ZnSnBi₂ (space group No. 123)
functional: r2SCAN
calculated band-gap energy: 0.00 eV

TiAu₃ (space group No. 59)
functional: revTPSS
average DOS within approximately ±0.2 eV of the Fermi level: 0.646 states/eV per atom